First-principles data

r²SCAN predicts that a neutral vacancy on the Mg sublattice (V(Mg)) (9-fold site) in Mg8Pd2Sn3 (Cmmm) (26-atom supercell, referenced to the pure elements) has a defect formation energy of 0.76 eV.
HSE06 gives a neutral Al antisite on the In site (Al(In)) (site 1 of 2) in Al3Ga2In2N7 (Cm) (28-atom supercell, referenced to the pure elements) a defect formation energy of -3.23 eV.
MACE-MPA-0 (machine-learned potential) predicts that a neutral Ru antisite on the Pt site (Ru(Pt)) in PtRu5 (P-62m) (36-atom simulation cell, Ru-rich chemical potentials) has a defect formation energy of -0.03 eV.
PBEsol predicts that a neutral vacancy on the Al sublattice (V(Al)) in Al2CoTi (P4/mmm) (32-atom supercell, referenced to the pure elements) has a defect formation energy of 3.35 eV.
PBEsol gives a neutral vacancy on the La sublattice (V(La)) (8-fold site) in La4Mg3Zn (P4/mmm) (32-atom supercell, referenced to the pure elements) a defect formation energy of 1.64 eV.
r²SCAN gives a neutral native K interstitial (K(i)) in I6KMnSb (P312) (27-atom supercell, referenced to the pure elements) (remark: doubtful: it includes the strain energy of another functional's geometry) a defect formation energy of -0.89 eV.
r2SCAN+D4 gives a neutral vacancy on the Se sublattice (V(Se)) in Ba2Cu2SSe2 (C2/m) (28-atom supercell, referenced to the pure elements) a defect formation energy of 3.86 eV.
r2SCAN+D3(BJ) predicts that a neutral vacancy on the O sublattice (V(O)) (site 1 of 3) in GaO3Y (C2/c) (40-atom supercell, referenced to the pure elements) has a defect formation energy of 5.38 eV.